First-principles data

At the HSE06 level, AuZn5 in #189 shows a bulk modulus B_0 of 95 GPa.
According to PET-MAD-S 1.6 (machine-learned potential), CaMg2S3 in #71 has a bulk modulus B_0 of 71 GPa.
At the rVV10 level, NbWSe4 in #8 shows a bulk modulus B_0 of 52 GPa.
According to LDA, In4SbAs3 in #221 has a bulk modulus B_0 of 71 GPa.
At the PBEsol level, Cu3NbSe3Te in R3m shows a bulk modulus B_0 of 40 GPa.
According to PBEsol, KNaAg2Se2 in #164 has a bulk modulus B_0 of 34 GPa.
According to PET-OMAD-S+D3(BJ) (machine-learned potential), MgHgZn2S4 in #115 has a bulk modulus B_0 of 71 GPa.
According to PBEsol, LaLuNiCu in #38 has a bulk modulus B_0 of 69 GPa.
At the PBEsol level, Pt2PdAl in #69 shows a bulk modulus B_0 of 227 GPa.
According to PET-OMAD-S (machine-learned potential), MgPt6Zn in Fm-3m has a bulk modulus B_0 of 205 GPa.
At the PET-MAD-S 1.6 (machine-learned potential) level, CsAg2Bi in Pmmn shows a bulk modulus B_0 of 18 GPa.
At the PET-MAD-S 1.6 (machine-learned potential) level, FrTl2NbSeS3 in #8 shows a bulk modulus B_0 of 13 GPa.
At the MACE-MPA-0 (machine-learned potential) level, ZrHfNb2N4 in #156 shows a bulk modulus B_0 of 315 GPa.
At the HSE06 level, TiVN in #156 shows a bulk modulus B_0 of 245 GPa.
According to PBEsol, InAl2NSb2 in #44 has a bulk modulus B_0 of 68 GPa.
At the PBEsol level, Zr2Co2Sn in #65 shows a bulk modulus B_0 of 133 GPa.